Calculated properties

Calculations on cubic ZnS(110) covered by Ni₃B(011) with r2SCAN+rVV10 with HSE06 band edges (remark: this method failed a lab check: a barrier's change between two metals on one substrate) yield an electron barrier of 1.55 eV and a hole barrier of 1.86 eV.
Calculations on hexagonal GaN(10-10) covered by LuMg(100), fit 2 with r2SCAN+rVV10 with HSE06 band edges (remark: this method failed a lab check: a barrier's change between two metals on one substrate) yield an electron barrier of 0.394 eV and a hole barrier of 2.81 eV.